Crystal & Space group & Case & Method & Result \\
\hline
Al6MgAs4Te4 & F-43m & - & HSE & theoretical minimum direct band gap 2.35 eV; theoretical energy gap including spin-orbit interaction 2.11 eV; volumetric mass density 4.10 g/cm^3; decomposition energy (negative if stable) 60 meV per atom \\
Co3MnSc2 & P6_3/mmc & (10-12) slab & r2SCAN+rVV10 & vacuum work function 3.55 eV \\
TiMgLaN3 & Pnma & - & r²SCAN & ΔHf -1.36 eV per atom \\
Ti5Sc3Mg4S16 & R-3m & - & r²SCAN & ΔHf -1.76 eV per atom \\
OsScPb2O6 & C2/m & - & HSE & ΔHf -1.70 eV per atom \\
AuReTaTi & P4/nmm & - & GGA-PBEsol & theoretical energy gap 0.00 eV \\
FeGeS2 & C2/c & - & r2SCAN+rVV10 & mean atomic volume 22.8 Å³ per atom \\
Sr2ZrSe4 & Pbca & - & r²SCAN & mean atomic volume 29.9 Å³ per atom \\